DFT results

PBEsol predicts that the trigonal Li2TeF6 (10-11) surface (P-31m, #162) (9.6 Å thick film) has an average nearest-neighbor distance of 1.922 angstrom, a separation of the film's two opposite outermost atomic planes of 8.838 angstrom and a separation of the closest pair of atoms of 1.809 angstrom.